VNbO4 (I-4m2, No. 119) was studied in SCAN, where its magnetization M equals 0.33 Bohr magnetons per atom.
TlGaSeTe (Ima2, No. 46) was studied in MACE-MPA-0 (machine-learned potential), where its mean atomic volume equals 30.5 A^3/atom.